formula	case	method	remark	result
gas-phase reaction SnH2(NCMe) → SnH2 + MeCN	NCMe: acetonitrile	CCSD(T)//PBE0-D3(BJ)	not checked against measurements	enthalpy of bond dissociation at 298 K 53.9 kJ/mol
amorphous SiO₂ surface bearing 4.1 OH groups per nm²	reaction O-H* + MoCl5 → O-MoCl4* + HCl at a full inhibitor layer of trimethoxy(phenyl)silane (bound by SiPh(OMe)3 + H* → SiC8H11O2* + CH4O; 2.1 per nm²), 1.45 nm² cell, gas at 10 Pa	transition-state theory on r2SCAN+rVV10	not checked against measurements; an unconfirmed saddle; one patch of a glass that a learned potential made; the slab has a lower form; with estimated vibrations	Arrhenius Ea of the reaction from the adsorbed state at 400 °C 0.70 eV; log10 of the attempt frequency for reaction from the adsorbed state in s⁻¹ at 400 °C 11.8; log10[k(400 °C)/s⁻¹] for the adsorbed precursor state reacting 6.5; lg of the reactive collision probability at the surface at 400 °C -6.0